First-principles data

Calculations on W substituting for Cu at the Σ5 (210)[001] symmetric tilt grain boundary in fcc Cu (one W atom per 0.14 nm² of boundary, pulled along its normal at 0 K with the lateral lattice held, 30-site bicrystal 3.6 Å across at its narrowest with boundaries 12 Å apart) with r2SCAN meta-GGA yield a mean transverse (lateral) stress at maximum normal stress, positive in tension of 17.1 GPa and a shear component of the traction on the boundary plane at the maximum normal stress of 0.0 GPa.
Calculations on pristine CsCl-type RhAl crystal (tensile strain along the normal of (111), 0 K, laterally clamped with no shear, minimum cell that admits no slip) with r2SCAN meta-GGA yield a mean transverse (lateral) stress at maximum normal stress, positive in tension of 20.5 GPa.